Simulation summary

Cu2SnBr6 (R-3, No. 148), pressure: 4 GPa | DD-RSH-CAM | theoretical smallest direct gap 2.762 eV
Bi5SbWO12 (P1, No. 1), (010)-plane biaxial strain: +4.5%, cell clamped out of plane | TPSS | theoretical smallest direct gap 2.561 eV